Calculated properties

| Compound | Space group | Case | Theory | Result |
|---|---|---|---|---|
| C4H8K2N4NiO10 | P2_1/c, No. 14 | (11-1) surface plane, terminated by O (out of CHON) over half a plane of C2O2, H2O2, KHO2N, C, CHN (out of CHON) and KHO | r²SCAN+U+rVV10 | occupied surface-state energy relative to the VBM 0.52 eV; half the trace of the surface stress tensor (tensile positive) -0.1 N/m |
| CaZnF4 | I41/a | (001) surface, ending in 2 F over CaZn | r²SCAN | occupied surface-state energy relative to the VBM 0.37 eV; half the trace of the surface stress tensor (tensile positive) 0.6 N/m |
| Ga2GeS | I-42d, No. 122 | (101) surface plane, terminated by half a plane of Ga over S, Ga and Ge | r²SCAN | occupied surface-state energy relative to the VBM 0.33 eV; energy of the lowest unoccupied surface state below the CBM 0.15 eV; half the trace of the surface stress tensor (tensile positive) 1.6 N/m |
| KScO2 | R-3m, No. 166 | (10-11) surface plane, terminated by half a plane of K over O | r²SCAN | occupied surface-state energy relative to the VBM 0.16 eV; half the trace of the surface stress tensor (tensile positive) 0.5 N/m |
| barium hydroxybromide | Pnma, No. 62 | (101) surface plane, terminated by Br over H | r²SCAN | occupied surface-state energy relative to the VBM 0.29 eV; half the trace of the surface stress tensor (tensile positive) 0.3 N/m |
| Sr3MgGe2 | Ibam, No. 72 | (011) surface plane, terminated by Ge over Sr | r²SCAN | occupied surface-state energy relative to the VBM 0.15 eV; energy of the lowest unoccupied surface state below the CBM 0.28 eV; half the trace of the surface stress tensor (tensile positive) 0.1 N/m |
| farringtonite-type Co3(PO4)2 | P21/c | (011) surface, ending in O (out of PO) over Co, O, P (out of PO) and O | r²SCAN+U | occupied surface-state energy relative to the VBM 0.23 eV; energy of the lowest unoccupied surface state below the CBM 0.13 eV; half the trace of the surface stress tensor (tensile positive) 0.9 N/m |
| Ca2CoSbO6 | P2_1/c, No. 14 | (10-1) surface plane, terminated by 2 O over O | r²SCAN+U | occupied surface-state energy relative to the VBM 0.24 eV; energy of the lowest unoccupied surface state below the CBM 0.25 eV; half the trace of the surface stress tensor (tensile positive) 2.1 N/m |
| Zr2Pt2GaBi | I-42d, No. 122 | (101) surface plane, terminated by half a plane of Pt over ZrBi | r²SCAN | occupied surface-state energy relative to the VBM 0.26 eV; energy of the lowest unoccupied surface state below the CBM 0.59 eV; half the trace of the surface stress tensor (tensile positive) 1.9 N/m |
| Y3IrO6 | R-3 | (21-34) surface, ending in YO2 over YIrO2 | r²SCAN | occupied surface-state energy relative to the VBM 0.24 eV; energy of the lowest unoccupied surface state below the CBM 2.07 eV; half the trace of the surface stress tensor (tensile positive) 0.5 N/m |
| ZrGe2O6 | C2/c | (110) surface, ending in GeO2 over O | r²SCAN | occupied surface-state energy relative to the VBM 0.24 eV; energy of the lowest unoccupied surface state below the CBM 0.41 eV; half the trace of the surface stress tensor (tensile positive) 1.5 N/m |
| In2Si2O7 | C2/m | (001) surface, ending in half a plane of In over 2 O | r²SCAN | occupied surface-state energy relative to the VBM 0.64 eV; half the trace of the surface stress tensor (tensile positive) -1.0 N/m |
| tetragonal yttrium oxyfluoride | - | (001) surface plane, terminated by F over Y | r²SCAN | occupied surface-state energy relative to the VBM 0.20 eV; half the trace of the surface stress tensor (tensile positive) -3.4 N/m |
| bismuth orthosilicate | I-43d, No. 220 | (110) surface plane, terminated by half a plane of O over half a plane of Bi, half a plane of O, Si, 2 O, Bi, O, O, Si, O, O, Bi, 2 O, Si and 2 O | r²SCAN | occupied surface-state energy relative to the VBM 0.11 eV; energy of the lowest unoccupied surface state below the CBM 1.21 eV; half the trace of the surface stress tensor (tensile positive) 0.0 N/m |
| potassium hexafluoroarsenate | R-3, No. 148 | (11-20) surface plane, terminated by F over F and F | r²SCAN | occupied surface-state energy relative to the VBM 0.13 eV; half the trace of the surface stress tensor (tensile positive) 0.2 N/m |
| potassium hexafluoroiridate(IV) | P-3m1, No. 164 | (01-11) surface plane, terminated by 2 F over F | r²SCAN | occupied surface-state energy relative to the VBM 0.19 eV; half the trace of the surface stress tensor (tensile positive) 0.5 N/m |